DFT results

We ran r2SCAN+rVV10 on Ga$_2$CdGeAs$_4$ [No. 31] and found that its lattice thermal conductivity along a at 300 K by the Boltzmann equation in r2SCAN is 11.13 W/(m K), its lattice thermal conductivity along b at 300 K by the Boltzmann equation in r2SCAN is 10.47 W/(m K), its lattice thermal conductivity along c at 300 K by the Boltzmann equation in r2SCAN is 10.89 W/(m K), its free path beyond which half of the heat is carried at 300 K by the Boltzmann equation in r2SCAN is 217.0 nm, its mean lattice thermal conductivity with one isotope of each element at 300 K by the Boltzmann equation in r2SCAN is 11.01 W/(m K) and its share of the heat-carrying phonons' scattering that is by four-phonon collisions at 300 K by the Boltzmann equation in r2SCAN is 10.4 %. When MgZn4S5 [P3m1] is calculated with DFT-r2SCAN, the lattice thermal conductivity along a at 300 K by the Boltzmann equation in r2SCAN is 22.89 W/(m K), the lattice thermal conductivity along b at 300 K by the Boltzmann equation in r2SCAN is 22.89 W/(m K), the lattice thermal conductivity along c at 300 K by the Boltzmann equation in r2SCAN is 13.04 W/(m K), the free path beyond which half of the heat is carried at 300 K by the Boltzmann equation in r2SCAN is 246.3 nm, the mean lattice thermal conductivity with one isotope of each element at 300 K by the Boltzmann equation in r2SCAN is 20.58 W/(m K) and the share of the heat-carrying phonons' scattering that is by four-phonon collisions at 300 K by the Boltzmann equation in r2SCAN is 12.0 %. We ran DFT-r2SCAN on AlLa$_3$O$_6$ [No. 36] and found that its lattice thermal conductivity along a at 300 K by the Boltzmann equation in r2SCAN is 2.91 W/(m K), its lattice thermal conductivity along b at 300 K by the Boltzmann equation in r2SCAN is 2.29 W/(m K), its lattice thermal conductivity along c at 300 K by the Boltzmann equation in r2SCAN is 4.10 W/(m K), its free path beyond which half of the heat is carried at 300 K by the Boltzmann equation in r2SCAN is 40.0 nm, its mean lattice thermal conductivity with one isotope of each element at 300 K by the Boltzmann equation in r2SCAN is 3.10 W/(m K) and its share of the heat-carrying phonons' scattering that is by four-phonon collisions at 300 K by the Boltzmann equation in r2SCAN is 6.9 %. We ran r2SCAN+rVV10 on Cd2SbAs [P21/c] and found that its lattice thermal conductivity along a at 300 K by the Boltzmann equation in r2SCAN is 0.45 W/(m K), its lattice thermal conductivity along b at 300 K by the Boltzmann equation in r2SCAN is 0.65 W/(m K), its lattice thermal conductivity along c at 300 K by the Boltzmann equation in r2SCAN is 0.62 W/(m K), its free path beyond which half of the heat is carried at 300 K by the Boltzmann equation in r2SCAN is 13.3 nm, its mean lattice thermal conductivity with one isotope of each element at 300 K by the Boltzmann equation in r2SCAN is 0.57 W/(m K) and its share of the heat-carrying phonons' scattering that is by four-phonon collisions at 300 K by the Boltzmann equation in r2SCAN is 29.0 %.